formula  space group  system  functional  remark  result
initially bare Si(100), with buckled dimers (p(2×2)), after adding 13.5 F per nm²  -  one impact of a neutral 15 eV Ar atom, incident along the normal, aimed at a point 0.1 Å from the highest Si atom, on a line that passes 1.30 Å from F 0.8 Å above the top and 1.50 Å from F 0.6 Å above the top, slab at 0 K, depths below the host's highest atom, negative above it  r2SCAN molecular dynamics  the total energy wasn't well conserved; one trajectory, not a mean  projectile KE after 1.3 fs 15.03 eV; projectile KE after 8.9 fs 14.86 eV; projectile KE after 16.6 fs 13.31 eV; projectile KE after 26.3 fs 6.15 eV; projectile KE after 30.1 fs 2.96 eV; projectile KE after 52.3 fs 1.01 eV
indium gallium oxide (amorphous, 1 In per 2 Ga)  -  In atom (with a share of the trapped electrons; neighbours O at 2.08, 2.15, 2.37 and 2.37 Å; nearest metal In at 2.86 Å; 4.79 Å from the defect) at interstitial H (charge -1; as a hydroxyl; nearest metals Ga at 2.5 Å, Ga at 2.5 Å, Ga at 2.5 Å, Ga at 2.6 Å and In at 2.8 Å)  LAK on r2SCAN geometries  such values missed their lab check, which had only other elements; a learned potential made the glass; metals trap two of the electrons, and in HSE06 such forms are almost never as stable as charge +1; includes a lasting rearrangement of the glass  nuclear quadrupole interaction constant C_Q(¹¹⁵In) -357 MHz; quadrupolar asymmetry parameter ηQ 0.39
gallium zinc oxide (amorphous, 1 Ga per 1 Zn)  -  O atom (bonded to 1 Ga and 2 Zn; 2.82 Å from the defect) at interstitial H (charge -1; as H on metal; nearest metals Zn at 1.6 Å, Zn at 2.2 Å, Zn at 2.4 Å, Zn at 2.8 Å and Ga at 2.8 Å)  r2SCAN meta-GGA  such values missed their lab check; a learned potential made the glass; usually not the lowest form at this charge; includes a lasting rearrangement of the glass  ¹⁷O quadrupolar coupling constant C_Q 4.69 MHz; quadrupolar asymmetry parameter ηQ 0.42
amorphous In-Zn oxide (In:Zn = 1:5)  -  O atom (bonded to 4 Zn; 3.17 Å from the defect) at an O vacancy holding two H (charge +2; as one H on metal and a hydroxyl; the missing O was bonded to 4 Zn; nearest metals Zn at 1.9 Å, Zn at 2.0 Å, Zn at 2.2 Å, Zn at 2.4 Å and Zn at 2.7 Å)  r2SCAN meta-GGA  not checked against measurements; a learned potential made the glass; without the cell's charged background, about 0.2 eV higher per unit of positive charge; with the core hole its sign may differ  initial-state ΔBE(O 1s) vs. the O mean in the defect-free film 0.11 eV; O 1s binding energy shift in the initial-state approximation, relative to the same atom without the defect 0.04 eV
gallium zinc oxide (amorphous, 1 Ga per 5 Zn)  -  Zn atom (with a share of the trapped electrons; neighbours O at 2.02, 2.03 and 2.11 Å; nearest metal Zn at 2.51 Å; 1.54 Å from the defect) at an O vacancy (charge 0; the missing O was bonded to 1 Ga and 3 Zn; nearest metals Zn at 1.5 Å, Zn at 1.6 Å, Zn at 1.6 Å, Ga at 2.6 Å and Zn at 3.2 Å)  r2SCAN meta-GGA  a learned potential made the glass  increase in s-electron count within the atomic sphere relative to the same atom without the defect 0.06
tetragonal BaTiO3  P4mm, #99  platinum interstitial (Pt_{i})  DD-RSH-CAM + a hydrogenic model with r2SCAN's band mass  the perfect host is probably unstable at 0 K; a lower state may be missing; spin-orbit coupling matters here, and is left out; less sure for a partly filled d or f shell; this method missed its lab check  (+2/+1) defect level above the top of the valence band 4.31 eV; (+2/+1) defect level below the bottom of the conduction band 0.00 eV; (+1/0) defect level above the top of the valence band 4.31 eV; donor ionization energy (+1/0) 0.00 eV
amorphous Ga-Zn oxide (Ga:Zn = 2:1)  -  Ga atom (bonded to 4 O; 2.99 Å from the defect) at an O vacancy holding two H (charge +2; as one H on metal and a hydroxyl; the missing O was bonded to 2 Ga and 1 Zn; nearest metals Ga at 1.8 Å, Ga at 1.9 Å, Zn at 3.2 Å, Ga at 3.4 Å and Ga at 3.5 Å)  HSE06 on r2SCAN geometries  such values missed their lab check; a learned potential made the glass  ⁷¹Ga quadrupole coupling C_Q (eQV_zz/h) -30.3 MHz
europium-doped tetragonal ZrO2 (space group P42/nmc) with Eu on 12.5% of its cation sites and compensating vacancies on 3.12% of its O sites  -  stress-free, one quasi-random Zr28Eu4O62 cell  r2SCAN+rVV10  this method missed its lab check; the cell is held, and may deform if free  average clamped static dielectric constant 37.6; smallest eigenvalue of the static εr tensor at zero strain change 29.1; ε2^S (static, ε1^S ≤ ε2^S ≤ ε3^S, principal values) 35.0; largest principal static dielectric constant at fixed strain 48.6
monoclinic Ga2O3  -  defect pair of a nitrogen-on-oxygen substitution and a gallium-site vacancy (N_{O}–V_{Ga}), on the Ga site with 4 O neighbours at a mean 1.84 Å and the O site with 3 Ga neighbours at a mean 1.87 Å, net spin 1 μB at charge -1 and 0 μB at charge -2, in a metastable form at charge -1  HSE06 hybrid DFT  one charge is never the lowest (negative U); such barriers missed their lab check, and real ones can be far lower  classical electron-capture energy barrier from the crossing of the configuration-coordinate curves, initial charge -1 0.01 eV; Marcus barrier height for electron trapping at the defect with charge -1 0.02 eV
rock salt MgO  -  silver-on-magnesium substitution (Ag_{Mg}), charge +1, spin 1, about Oh symmetry, nucleus: Ag with 6 O at 2.15 Å, part of the defect and with the most spin  DD-PBE0 on HSE06 geometries  transition-metal guests' couplings missed their lab check; the orbital term is left out, and may be large  anisotropic ¹⁰⁷Ag hyperfine constant b (A∥ = a + 2b) 0.00 MHz
clean tantalum (110) surface  -  reaction BH3 → BH2* + H* (dissociative adsorption), 1.23 nm² cell  r2SCAN+rVV10  this method missed its lab check on barriers  activation barrier from the adsorbed state 0.09 eV; ΔE‡ measured from the infinitely separated reactants -3.09 eV; reverse activation barrier Ea(rev) 0.62 eV
amorphous In-Ga-Zn-O (In:Ga:Zn = 2:3:1)  -  O atom (bonded to 2 In and 1 Zn at 1.90 to 2.23 Å), defect-free, quenched sample 5  r2SCAN with semicore states  such values missed their lab check; a learned potential made the glass; the sign means little, as η is near 1  ¹⁷O quadrupolar coupling constant C_Q 0.89 MHz
amorphous In-Ga-Zn oxide (In:Ga:Zn = 1:1:2)  -  O atom (bonded to 4 Zn; 3.11 Å from the defect) at an O vacancy with one H 3.7 Å away (charge -1; as H on metal; the missing O was bonded to 2 Ga and 1 Zn; the metals nearest to the vacant site are Zn at 1.4 Å, In at 1.9 Å, Zn at 2.3 Å, Ga at 3.0 Å and Zn at 3.3 Å)  LAK on r2SCAN geometries  such values missed their lab check; a learned potential made the glass; metals trap two of the electrons, and in HSE06 such forms are almost never as stable as charge +1  ¹⁷O quadrupolar coupling constant C_Q 2.08 MHz
Ir(111), with a quarter layer of O in fcc hollows (2×2)  -  surface Ir atom (bonded to O and 9 Ir, and to C of the adsorbate; 1.1 Å below the adsorbate-free surface's top heavy atom) beside intact adsorbed Co(CO)3(NO), coverage 0.98 per nm²  PBEsol ΔSCF on r2SCAN+rVV10 geometries  its lab check passed, but had no case like this; partly dissociated, with a bond stretched by over 18%; at best metastable, as a reacted form is lower  Ir 4f7/2 core-level binding energy relative to EF (calibrated against one experimental peak) 60.82 eV; XPS chemical shift of Ir 4f7/2 from the substrate component 0.02 eV
borosilicate glass with an atomic ratio B:Si = 4:15 (modeled as Si30B8O72)  -  one NH3 molecule  r2SCAN on r2SCAN+rVV10 geometries  not checked against measurements; the glass is a bond-switching model; in some cells a lower path may be missing  median permeation activation energy EP (5 cells, maximum along the most favorable pathway through the glass, measured from the free gas) 0.78 eV; median diffusion activation energy ED (5 cells, maximum along the most favourable pathway through the glass, measured from the most stable site) 1.61 eV
o-HfO2  Pca2_1, #29  defect pair of a titanium-on-hafnium substitution and interstitial oxygen (Ti_{Hf}–O_{i}), charge +1, spin 1/2, about C1 symmetry, nucleus: O with 1 O at 1.31 Å, 1 Ti at 2.05 Å and 1 Hf at 2.25 Å, part of the defect, 1.31 Å from the atom with the most spin  DD-PBE0 on HSE06 geometries  this charge is never the stable one; the electron may be partly the host's own  isotropic ¹⁷O hyperfine constant A_iso -31.2 MHz; anisotropic part b of the ¹⁷O hyperfine interaction (A∥ = a_iso + 2b) -68.3 MHz; ¹⁷O quadrupolar coupling constant CQ -13.5 MHz; atomic spin population (Voronoi partitioning) 0.379 electrons
tetragonal Al3Zr  I4/mmm, #139  unsupported nanowire of diameter 0.79 nm with its axis along [110], made, D023 structure, 16 atoms per repeat, as Al12Zr4  r2SCAN meta-GGA  magnetic here, unlike the bulk, perhaps spuriously; another spin state competes  maximum atomic magnetic moment 0.08 μ_B; lowest signed atom-resolved magnetic moment (positive along the largest moment) 0.00 μ_B; net total of the atom-resolved magnetic moments (16-atom cell) 0.32 μ_B
an adlayer of MoO3 on Mo(321)  -  1.11 nm² cell  optB88-vdW//rev-vdW-DF2  not checked against measurements; at best metastable in rev-vdW-DF2; lies above a mixture of thinner and denser layers in rev-vdW-DF2  integral adsorption energy per adsorbate at 1.8 nm⁻² (negative if bound) -7.22 eV; integral adsorption energy per adsorbate at 2.7 nm⁻² (negative if bound) -7.35 eV
calcium-doped tetragonal ZrO2 (space group P42/nmc) with Ca on 6.25% of its cation sites and compensating vacancies on 3.12% of its O sites  -  clamped to the polar phase's (001) plane at +2% biaxial strain, in its own lowest orientation, one quasi-random Zr30Ca2O62 cell  r2SCAN meta-GGA  the same calculation in r2SCAN+rVV10 missed its lab check; the tetragonal cell is distorted, and is tetragonal only on average  average clamped static dielectric constant 34.6; static εzz at fixed strain, z along the film normal and the fourfold axis normal to z 35.5; smallest eigenvalue of the static εr tensor at zero strain change 29.5; ε2^S (static, ε1^S ≤ ε2^S ≤ ε3^S, principal values) 33.2; largest principal static dielectric constant at fixed strain 41.1
wurtzite ZnO  P6_3mc, #186  lead-on-zinc substitution (Pb_{Zn}), charge +1, spin 1/2, about C3v symmetry, nucleus: O with 3 Zn at 2.00 to 2.01 Å and 1 Pb at 2.19 Å, 2.19 Å from the atom with the most spin, mean of 4 alike  HSE06 hybrid DFT  -  site-projected net spin of p character (PAW sphere) 0.140 electrons
scission of the Si-N bond of Si(NH2)2(OH)-NH2 (a Si3N4 model cluster) by H2F3⁻ in aqueous solution  -  3 further explicit waters, etchant at 1 mol/L, a second alternative to the lowest path found, associative path  PBE0-D3(BJ)/SMD//B3LYP-D4  this method missed its lab check; ωB97M-V's Si-N barriers are far below those from measured etch rates  maximum Gibbs energy rise from the reactants or any minimum to a later transition state at 25 °C 31.9 kJ/mol
wurtzite AlN alloyed with In and Gd at 8.33% and 8.33% of the cation sites, respectively  -  stress-free, one quasi-random Al40In4Gd4N48 cell, single domain  HSE06 hybrid DFT  not checked against measurements  elastic constant C11 337 GPa; elastic constant C12 136 GPa; elastic constant C13 111 GPa; elastic constant C33 326 GPa; elastic constant C44 98 GPa
gallium zinc oxide (amorphous, 5 Ga per 1 Zn)  -  O atom (bonded to 3 Ga; 2.67 Å from the defect) at an O vacancy holding one H (charge -1; as H on metal; the missing O was bonded to 3 Ga; nearest metals Ga at 1.5 Å, Ga at 1.5 Å, Ga at 1.8 Å, Ga at 3.3 Å and Ga at 3.5 Å)  r2SCAN meta-GGA  not checked against measurements; a learned potential made the glass; metals trap two of the electrons; without the cell's charged background, about 0.2 eV higher per unit of positive charge; with the core hole its sign may differ  initial-state ΔBE(O 1s) vs. the O mean in the defect-free film 0.29 eV; O 1s binding energy shift in the initial-state approximation, relative to the same atom without the defect -0.24 eV
cubic BN  F-43m, #216  nitrogen recoil atom, bonded to 4 B, 184-atom cell at 0 K, kicked along [-0.08 -1 -0.75], 33° from pointing at a bonded neighbour, on a line that passes 0.4 Å from the N atom 2.5 Å ahead  r2SCAN molecular dynamics  not checked against measurements  excess energy of the relaxed damaged cell over the undamaged cell following a recoil of 32.6 eV 14.61 eV; excess energy of the relaxed damaged cell over the undamaged cell following a recoil of 35.7 eV 14.61 eV